Computed values

| Compound | System | Functional | Remark | Result |
|---|---|---|---|---|
| amorphous Ga2O3 (a-Ga2O3) | O atom (bonded to 4 Ga at 1.91 to 2.24 Å), defect-free, quenched sample 4 | LAK on r2SCAN geometries | such values missed their lab check; a learned potential made the glass | oxygen-17 quadrupolar coupling C_Q 1.13 MHz |
| InGaZnO4 quenched into the amorphous state at 270 K ps⁻¹ | O atom (bonded to 2 Ga and 1 Zn; 3.13 Å from the defect) at an O vacancy (charge +2; the missing O was bonded to 2 In, 1 Ga and 1 Zn; nearest metals In at 2.3 Å, Zn at 2.5 Å, In at 3.0 Å, Ga at 3.3 Å and Ga at 3.4 Å) | HSE06 on r2SCAN geometries | such values missed their lab check; a learned potential made the glass; includes a lasting rearrangement of the glass | oxygen-17 quadrupolar coupling C_Q 5.23 MHz |
| amorphous In-Ga-Zn-O (In:Ga:Zn = 10:1:1) | O atom (bonded to 3 In; 1.68 Å from the defect) at an O vacancy holding two H (charge +2; as one H on metal and a hydroxyl; the missing O was bonded to 2 In, 1 Ga and 1 Zn; nearest metals In at 2.1 Å, Zn at 2.2 Å, In at 2.2 Å, Ga at 2.4 Å and Ga at 3.7 Å) | r2SCAN meta-GGA | such values missed their lab check; a learned potential made the glass | oxygen-17 quadrupolar coupling C_Q 5.12 MHz; quadrupole asymmetry parameter η 0.39 |
| amorphous In2O3 (a-In2O3) | O atom (bonded to 3 In; 3.92 Å from the defect) at interstitial H (charge -1; as a hydroxyl; nearest metals In at 2.6 Å, In at 2.6 Å, In at 2.8 Å, In at 2.9 Å and In at 3.0 Å) | r2SCAN meta-GGA | such values missed their lab check; a learned potential made the glass; it may ionize in a larger cell; metals trap two of the electrons, and in HSE06 such forms are almost never as stable as charge +1; includes a lasting rearrangement of the glass | oxygen-17 quadrupolar coupling C_Q 4.38 MHz; quadrupole asymmetry parameter η 0.23 |